{"compound": "gamma-titanium aluminide", "space_group": "P4/mmm", "system": "-0.5% uniaxial deformation along [001]", "method": "EAM (force field)", "ΔE vs. the undeformed cell [meV per atom]": 0.169, "applied uniaxial stress (σ > 0 for tension) [GPa]": -0.636}
{"compound": "Ge3Si", "space_group": "P21/m", "system": "+2% biaxial strain in the (001) plane, other dimensions held", "method": "CHGNet 0.3.0 (machine-learned potential)", "ΔE vs. the undeformed cell [meV per atom]": 5.490, "average in-plane stress (tensile positive) [GPa]": 1.871}
{"compound": "ordered Sn0.2Ge0.8Se0.6Te0.4", "space_group": "I4mm", "system": "(110) plane strained biaxially by -2%", "method": "PBEsol", "ΔE vs. the undeformed cell [meV per atom]": 9.226, "average in-plane stress (tensile positive) [GPa]": -3.048}
{"compound": "BaBi2Al2O7", "space_group": "R32", "system": "-3% uniaxial strain along [0001]", "method": "r2SCAN", "ΔE vs. the undeformed cell [meV per atom]": 4.097, "applied uniaxial stress (σ > 0 for tension) [GPa]": -2.263}
{"compound": "WRu2Ni3Al4", "space_group": "P4mm", "system": "+3% uniaxial deformation along [110]", "method": "r2SCAN", "remark": "doubtful", "ΔE vs. the undeformed cell [meV per atom]": 8.519}
{"compound": "ordered Y3Sc0.5Ga0.5N4", "space_group": "P2/m", "system": "(001) plane strained biaxially by -3%", "method": "PBEsol", "ΔE vs. the undeformed cell [meV per atom]": 31.00, "average in-plane stress (tensile positive) [GPa]": -12.82}
{"compound": "Ca2LaInS4", "space_group": "P2/m", "system": "+2.4% biaxial strain in the (001) plane, other dimensions held", "method": "PBEsol", "ΔE vs. the undeformed cell [meV per atom]": 9.147, "average in-plane stress (tensile positive) [GPa]": 2.533}
{"compound": "Ti3Co3Ge2Si", "space_group": "P-62m", "system": "-1% uniaxial deformation along [11-20]", "method": "PET-OMat-S (machine-learned potential)", "ΔE vs. the undeformed cell [meV per atom]": 0.831, "applied uniaxial stress (σ > 0 for tension) [GPa]": -1.993}